First-principles data

Within HISS, the (11-20) surface of Li2BaSrSb2 (space group P-3m1) (7.2 Å film) is found to have an ionization potential of 3.95 eV.